First-principles data

The reaction Si3H8(g) + H* → SiH3* + Si2H6(g) (exchange with a surface group; the molecule's Si atom gives one of its own H atoms to the leaving group, and takes the surface's) at a surface Si atom on H-terminated Si(111) (1.15 nm² cell) was studied in transition-state theory on RPBE//r2SCAN+rVV10 (remark: not checked against measurements; a higher saddle may lie on the way), where its log10 of the rate of crossing the barrier in s⁻¹ (from the gas at 1 Torr, per free site, 400 °C) equals -14.2, its log10 of the rate of crossing the barrier in s⁻¹ (from the gas at 1 Torr, per free site, 600 °C) equals -10.5, its log10 of the rate of crossing the barrier in s⁻¹ (from the gas at 1 Torr, per free site, 800 °C) equals -8.2 and its log10 of the rate of crossing the barrier in s⁻¹ (from the gas at 1 Torr, per free site, 1000 °C) equals -6.5. The etch step (*O)Si(OH)3 + HCOOH(g) → *OH + Si(OCHO)(OH)3(g) (HCOOH breaking the last Si-O back bond; once the site has reacted with 2 H2O) on amorphous SiO2 with 4.1 OH per nm² (at the Si that starts bonded to O at 1.61, O at 1.61, O at 1.63 and O at 1.65 Å, whose 1.63 Å bond breaks, 1.45 nm² cell) was studied in transition-state theory on HSE06-D3(BJ)//r2SCAN+rVV10 (remark: r2SCAN+rVV10 missed its lab check on barriers; a higher saddle may lie on the way; one patch of a glass that a learned potential made; one site of one small amorphous model; the products lie above the transition state; the surface is metastable, as it has a lower form), where its log10 of the rate of crossing the barrier in s⁻¹ (from the gas at 1 Torr, per free site, 250 °C) equals -9.1, its log10 of the rate of crossing the barrier in s⁻¹ (from the gas at 1 Torr, per free site, 600 °C) equals -5.5, its log10 of the rate constant of crossing the barrier in s⁻¹ (from the adsorbed state, 25 °C) equals -18.2, its log10 of the rate constant of crossing the barrier in s⁻¹ (from the adsorbed state, 250 °C) equals -5.4 and its log10 of the rate constant of crossing the barrier in s⁻¹ (from the adsorbed state, 600 °C) equals 1.4. The reaction AsH3(g) + CH3* → AsH2* + CH4(g) (exchange with a surface group; the molecule's H atom bonds to the surface group's C atom, and the rest of the molecule stays on the surface) at a surface Ga atom at the trench's edge on β2 phase of the otherwise clean GaAs(001)-(2×4) surface (a neighbouring As bears H, 2.55 nm² cell) was studied in transition-state theory on rev-vdW-DF2//r2SCAN+rVV10 (remark: not checked against measurements), where its log10 of the rate of crossing the barrier in s⁻¹ (from the gas at 1 Torr, per free site, 400 °C) equals -4.3, its log10 of the rate of crossing the barrier in s⁻¹ (from the gas at 1 Torr, per free site, 550 °C) equals -3.1, its log10 of the rate of crossing the barrier in s⁻¹ (from the gas at 1 Torr, per free site, 700 °C) equals -2.2, its log10 of the rate constant of crossing the barrier in s⁻¹ (from the adsorbed state, 400 °C) equals 2.6, its log10 of the rate constant of crossing the barrier in s⁻¹ (from the adsorbed state, 550 °C) equals 4.3 and its log10 of the rate constant of crossing the barrier in s⁻¹ (from the adsorbed state, 700 °C) equals 5.5. The ligand transfer F* + SiCl2(CH3)2 → Cl* + SiFCl(CH3)2, which hands Cl to a top Sn atom (originally bonded to 6 F) on SnF4 (001) surface (1.65 nm² cell) was studied in transition-state theory on ωB97M-V//r2SCAN+rVV10 (remark: r2SCAN+rVV10 missed its lab check on barriers; a higher saddle may lie on the way), where its log10 of the rate of crossing the barrier in s⁻¹ (from the gas at 1 Torr, per free site, 150 °C) equals -5.4, its log10 of the rate of crossing the barrier in s⁻¹ (from the gas at 1 Torr, per free site, 250 °C) equals -4.4, its log10 of the rate of crossing the barrier in s⁻¹ (from the gas at 1 Torr, per free site, 350 °C) equals -3.7, its log10 of the rate constant of crossing the barrier in s⁻¹ (from the adsorbed state, 150 °C) equals 4.6, its log10 of the rate constant of crossing the barrier in s⁻¹ (from the adsorbed state, 250 °C) equals 6.2 and its log10 of the rate constant of crossing the barrier in s⁻¹ (from the adsorbed state, 350 °C) equals 7.3.